DFT results

At the DFT (r2SCAN) level, monoclinic CsTlPb in Cm shows a net magnetic moment μ of 0.00 μB/atom.
According to DFT (r2SCAN), hexagonal Mg$_{2}$IrIn in P6$_{3}$/mmc has a net magnetic moment μ of 0.00 μB/atom.
At the DFT-PBEsol level, trigonal LuSnSbO$_{6}$ in P312 shows a net magnetic moment μ of 0.00 μB/atom.
According to DFT (r2SCAN), tetragonal Na$_{2}$BaGeO$_{4}$ in I-42m has a net magnetic moment μ of 0.00 μB/atom.
According to r2SCAN+rVV10, trigonal Rb$_{3}$Y(BO$_{3}$)$_{2}$ in P-3m1 has a net magnetic moment μ of 0.00 μB/atom.
According to hybrid DFT (HSE06), monoclinic SnAsN$_{3}$ in P2$_{1}$ has a net magnetic moment μ of 0.00 μB/atom.
According to r2SCAN+rVV10, orthorhombic LaGaTe$_{2}$ in Pmc2$_{1}$ has a net magnetic moment μ of 0.00 μB/atom.
At the DFT (r2SCAN) level, orthorhombic ScFe$_{2}$B$_{2}$ in Cmmm shows a net magnetic moment μ of 0.00 μB/atom.
According to DFT (r2SCAN), orthorhombic Rb$_{2}$PdTe$_{2}$ in Immm has a net magnetic moment μ of 0.00 μB/atom.
At the DFT (r2SCAN) level, orthorhombic Pr$_{2}$Cu$_{5}$Al$_{5}$ in Pmmm (remark: 4f moments left out) shows a net magnetic moment μ of 0.00 μB/atom.
At the DFT (r2SCAN) level, τ-boride Ni$_{20}$Al$_{3}$B$_{6}$ shows a net magnetic moment μ of 0.00 μB/atom.
According to DFT (r2SCAN), tetragonal Ag2MgSiTe4 in I-42m has a net magnetic moment μ of 0.00 μB/atom.
At the r2SCAN+rVV10 level, orthorhombic potassium trisulfide in Cmc2$_{1}$ shows a net magnetic moment μ of 0.00 μB/atom.
At the DFT (r2SCAN) level, cubic ordered Ge$_{0.125}$Si$_{0.875}$ in I-43m shows a net magnetic moment μ of 0.00 μB/atom.
At the r2SCAN+rVV10 level, monoclinic Na$_{4}$PbSi$_{2}$Se$_{6}$ in C2 shows a net magnetic moment μ of 0.00 μB/atom.
At the r2SCAN+rVV10 level, hexagonal Dy$_{3}$Pd$_{2}$In$_{3}$ in P-62m (remark: 4f moments left out) shows a net magnetic moment μ of 0.00 μB/atom.